Calculated properties

| Crystal | Space group | System | Functional | Result |
|---|---|---|---|---|
| Ti2Nb3Cu5 | P4/mmm | - | r2SCAN meta-GGA | D(E) averaged from about 0.2 eV below to about 0.2 eV above EF 0.936 states/eV per atom |
| Al₃Ru₂ | I4/mmm, No. 139 | -1.5% biaxial strain in the (001) plane, other dimensions held | r2SCAN meta-GGA | D(E) averaged from about 0.2 eV below to about 0.2 eV above EF 0.238 states/eV per atom; E_strained − E_unstrained 9.854 meV/atom; mean biaxial stress (tension positive) -7.834 GPa |